Crystal	Space group	Theory	Result
Ca2InSnN	P4/mmm	r²SCAN	imaginary part of the dielectric constant due to interband transitions at 0.5 eV 12; imaginary part of the dielectric constant due to interband transitions at 0.75 eV 12; imaginary part of the dielectric constant due to interband transitions at 1 eV 12; imaginary part of the dielectric constant due to interband transitions at 1.25 eV 15; imaginary part of the dielectric constant due to interband transitions at 1.5 eV 19; imaginary part of the dielectric constant due to interband transitions at 2 eV 22
GdCoGa5	P4/mmm	r²SCAN	E_form -0.44 eV per atom
Li2Ag2Au2InAl	P-4m2	r²SCAN	ρλ product along the least favorable axis 11.3 ×10⁻¹⁶ Ω m²
NbPdCu	P-6m2	r²SCAN	Nb-4d N(EF) per eV per Nb atom 1.42; Pd-4d N(EF) per eV per Pd atom 0.38; Cu-3d N(EF) per eV per Cu atom 0.12
Cs3TeO3F3	R3	r²SCAN	energy offset between the first and second valence bands 0.11 eV
Cs2PbBr2Cl4	I4/mmm	r2SCAN+rVV10	in-plane (ab) electron effective mass 0.45 mₑ; effective electron mass in the c direction 0.33 mₑ
Bi2CrSe4	C2/m	r2SCAN+rVV10	intraband plasma frequency 1.23 eV; rms band velocity at the Fermi level 3.24 ×10⁵ m/s; electrical resistivity times electron MFP 110 ×10⁻¹⁶ Ω m²; minimum plasma frequency 0.82 eV; largest intraband plasma frequency 1.49 eV; figure of merit ρλ along the optimal transport axis 84.0 ×10⁻¹⁶ Ω m²
Fe3Sb2O4Br4	Cmce	r2SCAN+U+rVV10	Fe-projected spin moment magnitude from a calculation with spin-orbit coupling 3.29 Bohr magnetons
Ca2PdPt3Sn4	P-4m2	r²SCAN	L* 83; a* (CIELAB colour) -1; color parameter b* 14; CIELAB chroma C* 14
Hf2FeAu	P4/mmm	r²SCAN	average Bader volume of Hf 14.6 Å3; average Bader volume of Fe 17.6 Å3; average Bader volume of Au 24.1 Å3
Ca2CuRuO6	C2	r2SCAN+U	site-projected magnetic moment of Cu -0.86 Bohr magnetons; site-projected magnetic moment of Ru 1.34 Bohr magnetons
TlSrNpBr6	P-31c	r2SCAN+U	average volume per atom 40.2 Å3/atom
AgAu6Ge	P4/mmm	r²SCAN	σ_abs/V for a small spherical nanoparticle in water at λ = 400–700 nm 20 μm²/μm³; σ_abs/V for a small spherical nanoparticle in water at λ = 700–1350 nm 3.2 μm²/μm³
Ni2InSnO6	R3	r2SCAN+U	per-atom electron population of the occupied Ni(3d) states 8.1; DOS-weighted average of E − EF over occupied Ni 3d states -3.29 eV; per-atom electron population of the occupied In(5s) states 0.5; DOS-weighted average of E − EF over occupied In 5s states -5.56 eV; per-atom electron population of the occupied In(5p) states 0.7; DOS-weighted average of E − EF over occupied In 5p states -4.20 eV
NbRhPt14	P4/mmm	r²SCAN	atomisation energy per atom including spin-orbit effects 5.42 eV per atom
Rh3IrZn4	P4/mmm	r²SCAN	Rh-4d N(EF) per eV per Rh atom 0.76; Ir-5d N(EF) per eV per Ir atom 1.15; Zn-3d N(EF) per eV per Zn atom 0.029
La3U2O10	P1	r2SCAN+U	first-neighbor distance r(U–O) 2.07 Å; first-neighbor distance r(La–O) 2.35 Å
CoAlSi	F-43m	r²SCAN	first-neighbor distance r(Co–Al) 2.36 Å; first-neighbor distance r(Co–Si) 2.36 Å
Sc3IrB7	Cmcm	r²SCAN	modulus of rigidity (G) 185 GPa; Young's modulus 428 GPa; Poisson's ratio (μ) 0.16; D_calc 5.97 g/cm3; bulk modulus (K) 207 GPa; universal anisotropy factor AU 0.03
K4HBrCl2	P2/m	HSE	computed bandgap energy 4.91 eV
BaSnSi2O6	Cmcm	r²SCAN	bulk modulus divided by modulus of rigidity 1.81; compressional wave velocity 5.54 km/s; transverse wave speed cT 3.12 km/s; mean sound speed 3.47 km/s; Debye temperature TD 418 K; lower limit of lattice thermal conductivity 1.1 W/mK
Ti4PdCu	Cmmm	r²SCAN	real part ε1 of the complex permittivity for 633 nm light -3.6; absorptive part ε2 of the complex permittivity for 633 nm light 28
NaTlSr2Cl6	R3	r2SCAN+rVV10	computed Eg^dir (with SOC) 4.41 eV
AcWO4Br	C2/m	r2SCAN shifted to the HSE06 gap	photon energy at which the direct absorption coefficient reaches 1 μm⁻¹ 4.77 eV; computed absorption onset relative to the band gap 0.70 eV; photon energy at which the direct absorption coefficient reaches 10 μm⁻¹ 5.55 eV; direct contribution to the absorption coefficient at 589 nm 0.00 per μm; ideal PCE at 0.5 μm absorber thickness (direct transitions only) 0.0 %